First-principles data

## Sc2Pt2Al (space group #71), on the lattice of Sc2Co2Al
r2SCAN results
Debye temperature from elastic constants: 313.0 K

## Pt3SiGe4 (space group #6)
PBEsol results
Debye temperature from elastic constants: 249.1 K

## Li2CdSiSe2Te2 (space group #42)
SG4 results
Debye temperature from elastic constants: 180.4 K

## Ga4BAs2Sb3 (space group Imm2)
SevenNet-0+D3(BJ) (machine-learned potential) results
Debye temperature from elastic constants: 211.6 K

## L12 Mn3Ge (space group #221)
r2SCAN results
Debye temperature from elastic constants: 456.2 K

## U2Ta (space group #191)
PBEsol results
Debye temperature from elastic constants: 320.0 K

## InB2Al2P5 (space group #20)
SevenNet-0 (machine-learned potential) results
Debye temperature from elastic constants: 419.7 K

## LaLu2O4 (space group #63)
PBEsol results
Debye temperature from elastic constants: 401.6 K